Calculated properties

Task: estimate the r2SCAN+rVV10 result for the etch step (*Ge)2(*GeF)GeF + NH3(g) → (*Ge)2(*GeF)Ge(NH2) + HF(g) (NH3 replacing F) on F-Ge(100) surface (2×1, 1 F on each dimer atom) (cell area 1.28 nm²) (remark: its k-points omit Γ, so the gap may be too wide).
Answer: vacuum-referenced highest occupied eigenvalue of the slab prior to the step -7.30 eV, E_LUMO − E_vac of the slab before reaction -5.94 eV, highest occupied energy level of the slab relative to vacuum after the reaction step and removal of any gaseous product -6.74 eV and vacuum-referenced energy of the slab's lowest unoccupied state after reaction and desorption of any volatile product -5.39 eV